Simulation summary

aqueous [Sn(C2O4)2]²⁻, distorted seesaw, singlet, ligand bound by 4 carboxyl O; ligand, in any protonation state: oxalate | ωB97M-V/SMD//B3LYP-D4 with no outer waters | lowest Wiberg bond index (WBI) among the Sn–carboxyl O bonds: 0.31 | max WBI(Sn–O_carboxyl): 0.40
aqueous [Sn(C₃H₂O₄)(OH)₃(H₂O)]⁻ ion, distorted octahedral, singlet, ligand bound by 2 carboxyl O; ligand, in any protonation state: malonate | ωB97M-V/SMD//B3LYP-D4 with no outer waters | lowest Wiberg bond index (WBI) among the Sn–carboxyl O bonds: 0.41 | max WBI(Sn–O_carboxyl): 0.42 | Sn–OH Wiberg bond index (min): 0.59 | largest Sn–hydroxide Wiberg bond order: 0.60 | WBI(Sn–OH₂): 0.26